Computed values

NiCoFe$_2$N (P4/mmm); r²SCAN; Fe 3d PDOS at E$_F$ (states/eV/Fe atom) 0.60; Co 3d PDOS at E$_F$ (states/eV/Co atom) 0.61; Ni 3d PDOS at E$_F$ (states/eV/Ni atom) 0.39; N 2p PDOS at E$_F$ (states/eV/N atom) 0.17
Zn$_4$PtSr$_2$Ge$_3$ (P$\bar{4}$m2); r²SCAN; Sr 4d PDOS at E$_F$ (states/eV/Sr atom) 0.48; Pt 5d PDOS at E$_F$ (states/eV/Pt atom) 0.23; Zn 3d PDOS at E$_F$ (states/eV/Zn atom) 0.014; Ge 4s PDOS at E$_F$ (states/eV/Ge atom) 0.021; Ge 4p PDOS at E$_F$ (states/eV/Ge atom) 0.39
Ta4Co2C (Fd-3m); r²SCAN; Ta 5d PDOS at E$_F$ (states/eV/Ta atom) 0.49; Co 3d PDOS at E$_F$ (states/eV/Co atom) 0.85; C 2p PDOS at E$_F$ (states/eV/C atom) 0.087
Co$_5$Ti$_3$P$_4$ (Pm); r²SCAN; Ti 3d PDOS at E$_F$ (states/eV/Ti atom) 0.56; Co 3d PDOS at E$_F$ (states/eV/Co atom) 0.42; P 3p PDOS at E$_F$ (states/eV/P atom) 0.091